At the r²SCAN ΔSCF on r²SCAN+rVV10 geometries level, a surface O atom (bonded to H and 2 La, and to Ta of the adsorbate; 0.1 Å above the adsorbate-free surface's top heavy atom) beside the adsorbed product of the step O-Ta(NtBu)(NEt2)2* + H2O → O-Ta(NtBu)(NEt2)(OH)* + HNEt2 (earlier: Ta(NtBu)(NEt2)3 binds at O-H and loses NEt2 as HNEt2) on (0001)-oriented hexagonal La$_{2}$O$_{3}$ with a hydroxylated surface carrying 10.0 OH sites per nm² (coverage = 0.83/nm2) (remark: its lab check passed, but had no case like this; one of several forms of this termination; the surface is metastable, as it has a lower form; the product may have lower forms; a little less sure, as it converged slowly) shows a core-level O 1s binding energy (from the vacuum level of the adsorbate-free surface, calibrated to one measured line) of 534.75 eV. At the PBEsol ΔSCF on r²SCAN+rVV10 geometries level, a C atom (in a molecule with no bond to the surface; bonded to 2 O and C) of intact adsorbed tBuCOOH on β-Si3N4(0001) with 6.0 NH2 and 6.0 NH per nm² (coverage 0.67 per nm²) (remark: its lab check passed, but had no case like this; less sure, as electrons probably drifted into a level that the hole pulls down) shows a core-level C 1s binding energy (from the vacuum level of the adsorbate-free surface, calibrated to one measured line) of 292.34 eV. At the r²SCAN level, polar orthorhombic (Pca21) ZrO2 with Mg on 3.12% of the cation sites, compensating vacancies on 1.56% of the O sites and uncompensated vacancies on 3.12% of the O sites (stress-free, one quasi-random Zr31MgO61 cell, single domain, axis 1 the long one and 3 along the polarization as counted from fluorite) (remark: not checked against measurements) shows a piezoelectric constant e31 of -0.86 C/m², a piezoelectric constant e32 of -1.31 C/m², a piezoelectric constant e15 of -0.01 C/m² and a piezoelectric constant e24 of 0.99 C/m². At the r²SCAN+rVV10 level, the ligand transfer F* + AlCl(CH3)2 → Cl* + AlF(CH3)2, which hands Cl to a top In atom (originally bonded to 6 F; already with 2 Cl in place of as many F) on (01-12) InF$_{3}$ (in-plane supercell area: 1.17 nm2) (remark: not checked against measurements; the ligand ends on another atom) shows a reaction energy (from the separated reactants to the separated products) of -0.23 eV. According to LAK with a full core hole on r²SCAN geometries, an O atom (neighbours Ga at 1.86 Å (which has 4 O), In at 2.05 Å (5 O), In at 2.16 Å (5 O)) in amorphous In-Ga-Zn-O (In:Ga:Zn = 1:4:1) (non-defective cell, melt-quench realization 7, spectrum broadened by 1 eV, photon energies calibrated using the experimental ZnO peak) (remark: such values missed their lab check; a learned potential made the glass) has an onset of the O K-edge absorption (where the cross-section reaches 0.25 Mb) of 531.83 eV, a centroid of the O K-edge absorption (over 528 to 548 eV) of 538.50 eV, a peak energy of the O K-edge absorption (1st of 4 peaks) of 532.8 eV, a peak energy of the O K-edge absorption (2nd of 4 peaks) of 534.8 eV, a peak energy of the O K-edge absorption (3rd of 4 peaks) of 536.7 eV and a peak energy of the O K-edge absorption (4th of 4 peaks) of 546.8 eV. At the HISS level, Sb on Si's site next to Sb on Si's site in diamond cubic Si in Fd-3m (net spin 0 μB at charge +2 and 1 μB at charge +1) (remark: the pair isn't bound at some charges; depends on the cell's size; this method missed its lab check) shows a transition level above valence band (+2/+1) of 1.17 eV and a transition level below conduction band (+2/+1) of 0.25 eV. According to LAK on r²SCAN geometries, Zn2SnO4 (P4122) with Si on 12.5% of the Zn sites (3.1×10²¹ cm⁻³) (periodic array of neutral dopants, site beside 4 O, at the undoped r2SCAN lattice, site symmetry 1, no spin-orbit coupling) (remark: not checked against measurements; the host is distorted throughout the cell) has a calculated gap between the doped cell's filled and empty bands (at the sampled k-points) of 0.751 eV. According to RPBE//rev-vdW-DF2, the Mo(NH$_{3}$)P(PF$_{3}$)$_{4}$ adsorbate on the mixed molybdenum/nitrogen termination of beta-Mo$_{2}$N(001) (remark: the same calculation in rev-vdW-DF2 missed its lab check) has a formation energy (against Mo(s), HF(g), PH3(g), NH3(g) and H2(g)) of -7.37 eV. According to HSE06 on r²SCAN+rVV10 geometries, free-standing wz-AlN(0001) (bulk space group P6_3mc, thickness of 6 cation layers) (2×2 cell, with 1 × (F⁻ added on the positive face and H⁺ added on the negative face) per 33 Å² cell, faces named by its polarization as cut) (remark: not checked against measurements; the film left that phase as it relaxed, and what it became depends on the search) has an excess energy per surface area (mean of both faces, relative to the crystal and free HF at 0 K) of 1.579 J/m² and an energy relative to the bulk wurtzite (P63mc) phase and free HF at 0 K of 273.7 meV per cation. At the B3LYP-D4/C-PCM level, the second intermediate of Si-O bond breaking in the aqueous etching of SiO$_{2}$ by HF (modeled with the SiF$_{3}$-OSi(OH)$_{3}$ cluster) (1 further explicit water, etchant at 1 mol/L, associative path; at this point: adduct) (remark: a structure keeps a stray imaginary mode) shows a Si-O distance (bond to the leaving group) of 1.865 Å. At the r²SCAN level, diffusion of the pair of substitutional Cl and a vacancy on Ni sites in bulk NiAl (remark: this method missed its lab check) shows a migration barrier of 3.03 eV. According to HSE, the strontium-copper pair ($\mathrm{Sr_{Hf}}$–$\mathrm{Cu_{i}}$) in m-hafnium oxide (charge +2, spin 1/2, about C1 symmetry, nucleus: Hf with 7 O at 2.02 to 2.29 Å, 3.93 Å from the atom with the most spin) has a net spin on the atom (in its Voronoi cell) of 0.005 electrons, a net p spin on the atom (in its PAW sphere) of 0.001 electrons and a net d spin on the atom (in its PAW sphere) of 0.003 electrons.